First-principles data

Task: estimate the SevenNet-0 (machine-learned potential) result for FeRhPdNi (space group Pmmm) (remark: doubtful: it relaxed to a cell whose proportions differ from the given one's by over 8%; without LO-TO splitting).
Answer: top zone-centre optical mode 215 cm^-1

Task: estimate the PBEsol result for CoNiB2 (space group Amm2) (+3% biaxial strain in the (001) plane) (remark: doubtful).
Answer: perpendicular strain ε$_⊥$ along the (001) normal -2.111 %

Task: estimate the MS2 result for MnFe$_2$CoB$_2$ (space group Cm).
Answer: mean density of states in a window of roughly ±0.2 eV centred on E$_F$ 0.556 states/eV per atom, near-E$_F$ spin polarization -15.53 % and largest atomic spin magnetic moment 1.942 μ_B

Q: What does PBEsol give for a sheet of InSe?
A: The calculated band gap E$_g$ is 1.34 eV.

Task: estimate the PW91 result for CuAu-type LiBi.
Answer: atomic volume 24.2 Å^3/atom

Q: What does HSE06 give for a sheet of WO2?
A: The calculated band gap E$_g$ is 2.12 eV.

Task: estimate the HSE06@PBE result for ordered Hg$_{0.25}$Zn$_{0.75}$Te (space group Amm2).
Answer: calculated band gap E$_g$ 1.44 eV

Q: What does PW91 give for LaZnPO (space group P4/nmm)?
A: The calculated band gap E$_g$ is 0.70 eV.
In the lab, it shows a band gap of 1.5 eV (approximate).

Task: estimate the LDA result for In$_2$NSb (space group Cm).
Answer: mean density of states in a window of roughly ±0.2 eV centred on E$_F$ 0.196 states/eV per atom

Q: What does vdW-DF give for BaCuP (space group P63/mmc) (-0.5% uniaxial strain along [0001])?
A: The mean density of states in a window of roughly ±0.2 eV centred on E$_F$ is 0.055 states/eV per atom, the strain energy per atom is 0.077 meV atom⁻¹ and the σ (uniaxial, tension positive) is -0.383 GPa.

Q: What does PBE give for AlSi$_3$ (space group P$\bar{6}$m2) (remark: without LO-TO splitting)?
A: The top zone-centre optical mode is 289 cm^-1.

Task: estimate the PBEsol result for SrAl$_4$ (space group I4/mmm) ((110) in-plane biaxial strain of +1.5%).
Answer: cell parameter a 4.427 angstrom, c lattice constant 11.37 angstrom, density 2.917 g/cm3, average nearest-neighbor distance 2.800 angstrom, shortest center-to-vertex distance in the Al coordination polyhedron 2.631 angstrom and largest Al–ligand distance in the first coordination shell 2.688 angstrom
Experiment gives unstrained SrAl4 (BaAl4 type (D1_3), I4/mmm) a = 4.46 Å (X-ray diffraction). Experiment gives unstrained SrAl4 (I4/mmm) a density of 2.948 g/cm³ (X-ray density).